Calculated properties

compound, space group, case, functional, remark, result
MgGa2Se2Te2, "P1, triclinic", -, HSE06, -, calculated band-gap energy 2.4 eV
MoSn5, "I4/mcm, tetragonal", -, HSE06, doubtful: it includes the strain energy of another functional's geometry, E_form 0.1 eV atom⁻¹
Bi2SSe2, "R3m, rhombohedral", "2D sheet, 1L", rVV10, doubtful, ionisation energy 6.5 eV
BiSbTe3, "R3m, rhombohedral", "2D sheet, layer count 3", r2SCAN+D4, doubtful, ionisation energy 5.0 eV
BaZn3Al4, P4/mmm, "Ge substituting for Al, 1 in 16", rMS-RPBEl, -, DOS near E_F (about ±0.4 eV) 0.337 states/eV per atom
Y2PdGe, Amm2, "(010) surface, 5.8 Å film", HSE06, doubtful: it includes the strain energy of another functional's geometry, surface energy per unit area 1.5 J m-2
Zr2Pd3NiAl2, "P3m1, trigonal", "(11-20) face, 4.2 Å thick layer", PBEsol, -, DOS near E_F (about ±0.2 eV) 0.838 states/eV per atom
Pt12HfIn7, "P3m1, trigonal", pair arrangement: intermediate, PBEsol, doubtful: the reference from which the result counts may be unsound, energy of the pair relative to the two isolated defects -0.815 eV
FrAsSe3, "P21, monoclinic", -, PET-MAD-S 1.6 (machine-learned potential), without LO-TO splitting, highest Γ-point phonon frequency 294 cm-1
HfCoSi2, "Cmcm, orthorhombic", -, PBEsol, -, bulk modulus K 180 GPa
ScNiZnAl, "Imm2, orthorhombic", -, r2SCAN, -, average volume per atom 15 Å³ per atom
Zr3Co2In3, "P31m, trigonal", "V_Co^{0}, 24-atom host supercell", r2SCAN, -, mean radial shift ⟨Δr⟩ of the defect's first neighbours (negative if inward) 0.012 Å; max. displacement of host atoms 0.086 Å